Simulation summary

Crystal  Space group  System  Method  ¹³C Fermi contact term a [MHz]  ¹³C anisotropic hyperfine parameter b (A∥ = a + 2b) [MHz]  Integrated spin magnetization in the atom's Voronoi volume [electrons]
4H-SiC  -  As-N pair (As_Si–N_C), 4H polytype, charge +1, spin 1/2, on the hexagonal site of C and the quasi-cubic site of Si, about Cs symmetry, nucleus: C with 4 Si at 1.88 to 1.89 Å, 4.69 Å from the atom with the most spin  DD-PBE0 on HSE06 geometries  14.4  1.68  0.017
C  Fd-3m  Cu on C's site, charge 0, spin 3/2, about Td symmetry, nucleus: C with 4 C at 1.54 to 1.55 Å, 2.96 Å from the atom with the most spin, mean of 12 alike  DD-PBE0 on HSE06 geometries  2.20  -0.39  0.011